Calculated properties

- interstitial carbon near the 4H-SiC(0001)/Al2O3 interface, 1.1 Å into the amorphous Al2O3 from interface 1, the Si face, (0001), of 4H-SiC against Al2O3, bonded to 1 Al + 2 O at charge +2, bonded to 3 Al + 1 O at charge -2, Fermi level at the VBM of 4H-SiC, against graphite: DFT (r2SCAN) (remark: one site in one model; includes a wider rearrangement of the stack; not checked against measurements) ΔHf (q = +1) 2.97 eV, ΔHf (q = 0) 4.23 eV